Simulation summary

[r2SCAN+rVV10] hydroxylated (101) face of α-cristobalite SiO2 with 4.9 OH nm⁻² present as single silanols, band of the Si-O stretch of OH bonded to Si (mixed with the bend of OH bonded to Si; motion of the slab's own bonds; 5 modes per cell) at the reacting site before the step O-SiMe3* + AlMe3 → O-AlMe2* + SiMe4 (earlier: SiMe3(NMe2) binds at O-H and loses NMe2 as HNMe2), lateral cell size 1.6 nm² (remark: such values missed their lab check in r2SCAN+rVV10): ω_harm (lowest mode of the band) = 894 cm-1, harmonic vibrational frequency of the band's highest mode = 976 cm-1